Calculations on melt-quenched amorphous In₀.₄₃Ga₀.₃₇Al₀.₁₃Zn₀.₀₇O₁.₄₆₅ with r²SCAN+rVV10 (remark: a learned potential made the glass) yield a harmonic c_V at 500 K of 0.514 J/(g K) and a harmonic c_V at 600 K of 0.531 J/(g K).
With DFT-r2SCAN, we obtain for amorphous cobalt-iron-zirconium-boron (64 at.% Co, 12 at.% Fe, 9 at.% Zr and 15 at.% B) (remark: a learned potential made the glass) a harmonic c_V at 500 K of 0.439 J/(g K) and a harmonic c_V at 600 K of 0.445 J/(g K).
Calculations on amorphous germanium-antimony-tellurium (34 at.% Ge, 36 at.% Sb and 30 at.% Te) with r²SCAN+rVV10 (remark: a learned potential made the glass) yield a harmonic c_V at 500 K of 0.231 J/(g K) and a harmonic c_V at 600 K of 0.232 J/(g K).
With r²SCAN+rVV10, we obtain for amorphous Ta44Ti30Si21La5 oxide (remark: a learned potential made the glass) a harmonic c_V at 500 K of 0.482 J/(g K) and a harmonic c_V at 600 K of 0.503 J/(g K).